Simulation summary

When Hf2AlSiGe in Imm2 is calculated with DFT (PBEsol), the Debye temperature from elastic constants is 372.9 K.
We ran RS-DDH on AlP (aluminum monophosphide) in P42/mnm and found that its calculated E_g^dir is 2.594 eV. In experiments on AlP (zincblende, F-43m), the smallest direct gap is 3.63 eV (at zone centre, extrapolated to 0 K).
When TaW2CN2 in Cm is calculated with DFT (LDA), the mean atomic volume is 10.1 A^3/atom.
When Y4VP2Se in P2/m is calculated with DFT (r2SCAN), the mean atomic volume is 24.1 A^3/atom.
When SrBi2O4 in C2/m (-0.75% biaxial strain in the (100) plane) is calculated with rVV10, the energy relative to the unstrained structure is 0.521 meV per atom and the average in-plane stress (σ_xx + σ_yy)/2 (tensile > 0) is -0.603 GPa.
We ran DFT (PBEsol) on Bi2Te5 in Fdd2 (remark: doubtful) and found that its mean high-frequency relative permittivity is 24.34 and its n_avg (long-wavelength limit, mean over directions) is 4.934.
When BaLaCuS3 in Cmcm is calculated with SevenNet-l3i5 (machine-learned potential), the frequency of the lowest Γ-point optical mode (negative values denote imaginary frequencies) is 49.11 cm^-1.
When MgGa3 in I4/mmm is calculated with DFT (PBEsol), the intrinsic resistivity at 300 K is 9.9 uOhm cm.
We ran DFT (r2SCAN) on HfTiSi2S8 in I-4m2 and found that its calculated E_gap is 1.07 eV.
When HfSn2O6 in P-31m (-1.2% uniaxial strain along [0001]) is calculated with PET-MAD-S 1.6+D3(BJ) (machine-learned potential) (remark: without LO-TO splitting), the top zone-centre optical mode is 743 cm^-1.
When RbSr2O6I in R-3 is calculated with r2SCAN+D4, the electron effective mass m* is 0.56 m0.
When Al5P3BiSb in R3m is calculated with PET-MAD-S 1.6 (machine-learned potential), the mean atomic volume is 24.2 A^3/atom.
When MoPd3 in I4/mmm is calculated with EAM (force field), the frequency of the lowest Γ-point optical mode (negative values denote imaginary frequencies) is 123.4 cm^-1.
When YZrInAl in P4mm is calculated with DFT (PBEsol), the frequency of the lowest Γ-point optical mode (negative values denote imaginary frequencies) is 122.5 cm^-1.
When Y3Sc2AlN6 in C2/m is calculated with MACE-MPA-0 (machine-learned potential) (remark: without LO-TO splitting), the top zone-centre optical mode is 596 cm^-1.
When AgSb in Fm-3m is calculated with DFT (PBEsol), the DOS near E_F (about ±0.2 eV) is 0.489 states/eV per atom, the average band velocity magnitude at E_F is 11.62 10⁵ m/s, the isotropically averaged Drude plasma energy is 8.979 eV and the direction-averaged ρλ is 7.447 10⁻¹⁶ Ω m².
When NbNiPd in I4mm is calculated with hybrid DFT (HSE06), the DOS near E_F (about ±0.2 eV) is 0.380 states/eV per atom, the average band velocity magnitude at E_F is 5.179 10⁵ m/s, the Hill shear modulus is 65.26 GPa, the polycrystalline Young's modulus (Hill) is 177.7 GPa and the Hill-averaged Poisson ratio is 0.361.
We ran hybrid DFT (HSE06) on RbNaZn2P2 in P-3m1 and found that its calculated E_g^dir is 1.589 eV.
We ran DFT (r2SCAN) on W2C in R-3m (remark: without LO-TO splitting) and found that its top zone-centre optical mode is 683 cm^-1.
When Ba5Sb2OTe in P4/mmm is calculated with DFT (PBEsol), the frequency of the lowest Γ-point optical mode (negative values denote imaginary frequencies) is -60.86 cm^-1.
We ran DFT (LDA) on TiVMo2O6 in R3 (under biaxial strain of +3.6% in the (0001) plane) (remark: doubtful) and found that its calculated E_gap is 0.00 eV.
We ran DFT (PBEsol) on Si2SeO3 in C2 and found that its polycrystalline transverse sound velocity is 3.063 km/s and its Debye temperature from elastic constants is 384.6 K.
We ran SevenNet-l3i5 (machine-learned potential) on AgZrPd2 in P4/mmm and found that its compression modulus is 132 GPa.
We ran DFT (r2SCAN) on InGa4As2Sb3 in R3m (-1.5% uniaxial strain along [0001]) and found that its average Poisson strain is 0.304 %.